DFT results

compound & space group & case & functional & remark & result & experiment \\
\hline
AgCuNiBi & F-43m, No. 216 & - & r2SCAN & - & V/N 16.8 Å³ per atom & - \\
Ga2CS & P3m1, No. 156 & - & HSE06@PBE & - & calculated Eg (direct) 2.084 eV & - \\
zirconium monosilicide (ZrSi) & Cmmm, No. 65 & started as Pmm2 & MACE-MPA-0 (machine-learned potential) & - & E − E(Cmmm) 0.00 meV atom⁻¹ & - \\
MgCdSn2O4 & P4mm, No. 99 & - & rev-vdW-DF2 & - & V/N 15.4 Å³ per atom & - \\
IrCoAl2 & Fm-3m, No. 225 & - & PBE & - & elastic Debye temperature θD 434.1 K & - \\
molybdenum mononitride (MoN) & P63/mmc, No. 194 & +0.8% biaxial strain in the (0001) plane & PBEsol & - & DOS within ~0.2 eV of EF 0.386 states/eV per atom; E(ε) − E(0) 2.788 meV atom⁻¹; average of the two in-plane principal stresses (tension taken as positive) 5.667 GPa & - \\
TiVCo2Si2 & P21/m & -2% biaxial strain in the (001) plane & LDA & doubtful: the average over energy may be far from the value at the Fermi level itself, and can even change the other way & DOS within ~0.4 eV of EF 0.749 states/eV per atom & - \\
GeSi7 & P-43m, No. 215 & -2.4% biaxial strain in the (001) plane & Tersoff (force field) & without LO-TO splitting & highest phonon wavenumber at q = 0 (without LO–TO splitting) 547 cm-1 & - \\
RbMo2O6 & Fd-3m & - & LDA & - & DOS within ~0.4 eV of EF 0.484 states/eV per atom; spin polarization around the Fermi energy 26.19 %; maximum local spin moment 0.187 Bohr magnetons & - \\
InTe & Fm-3m & at 1 GPa & WC & - & DOS within ~0.2 eV of EF 0.472 states/eV per atom; mean Fermi speed 9.905 10⁵ m/s & - \\
Na4Cl3Br & I4/mmm, No. 139 & - & PBE & - & C13 11.46 GPa; C33 46.89 GPa; C44 11.52 GPa; Voigt-Reuss-Hill Poisson ratio ν_VRH 0.253; longitudinal acoustic velocity (polycrystalline average) 4.145 km s⁻¹; polycrystalline transverse sound velocity 2.382 km s⁻¹ & - \\
gallium monoarsenide (GaAs) & P63mc, No. 186 & on the lattice of InAs & GFN1-xTB (tight binding) & - & B0 26 GPa & unstrained GaAs (F-43m): bulk modulus 75.5 GPa \\
AsTe & Fm-3m, No. 225 & -0.5% biaxial strain in the (111) plane & LDA & - & V/N 24.8 Å³ per atom & - \\
zirconium(IV) selenide (ZrSe2) & P-3m1, No. 164 & - & rev-vdW-DF2 & - & V/N 25.1 Å³ per atom & - \\
TaNbN2 & Cm & - & LDA & - & lattice parameter a 10.33 angstrom; unit cell dimension b 5.753 angstrom; c-axis lattice parameter 5.165 angstrom; D_calc 11.32 g/cm3; avg. NN distance rNN 2.070 angstrom; β angle of the conventional unit cell 120.0 degrees & - \\
Cd2SeS & P-4m2 & - & r²SCAN+rVV10 & - & C33 68.77 GPa; C44 22.55 GPa; Voigt-Reuss-Hill Poisson ratio ν_VRH 0.380; longitudinal acoustic velocity (polycrystalline average) 3.887 km s⁻¹; polycrystalline transverse sound velocity 1.710 km s⁻¹; elastic Debye temperature θD 192.0 K & - \\
CdHg2Te3 & C2, No. 5 & - & PBE+D4 & - & hole effective mass (harmonic mean over directions) 0.540 m0 & - \\
manganese disulphide (MnS2) & Pa-3, No. 205 & spins ferromagnetic & r2SCAN & - & spin polarization around the Fermi energy -96.26 %; maximum local spin moment 1.176 Bohr magnetons & MnS2 (pyrite, Pa-3): ordered moment 5 μB (for Mn) \\
BaI2 & P-62m & - & HSE06@PBE & - & calculated Eg (direct) 3.771 eV & - \\
NaBeAs & F-43m & - & mBJ & - & calculated VBM–CBM gap 2.43 eV & - \\
HfZr3Se8 & I-42m, No. 121 & - & GFN1-xTB (tight binding) & - & calculated VBM–CBM gap 0.53 eV & - \\
RuCoAl2 & I4/mmm, No. 139 & +2% uniaxial strain along [100] & PBE & doubtful & DOS within ~0.2 eV of EF 0.499 states/eV per atom & - \\
Cr3Ge & Pm-3n, No. 223 & -2% uniaxial strain along [110] & PBEsol & - & DOS within ~0.2 eV of EF 0.736 states/eV per atom; E(ε) − E(0) 5.402 meV atom⁻¹; longitudinal stress in uniaxial tension (+) or compression (−) -7.535 GPa & - \\
Ti4Pd7Ge6 & Im-3m, No. 229 & - & PET-OMat-S (machine-learned potential) & without LO-TO splitting & highest phonon wavenumber at q = 0 (without LO–TO splitting) 239 cm-1 & - \\